Computed values

compound & system & theory & remark & binding energy to the surface (negative if bound) [eV] \\
\hline
SiMe3(NMe2) adsorbed on Ge(100)-(2×1), with one Cl on each dimer atom & undissociated, 0.78 molecules/nm² & RPBE-D3//r2SCAN+rVV10 & not checked against measurements & -0.47 \\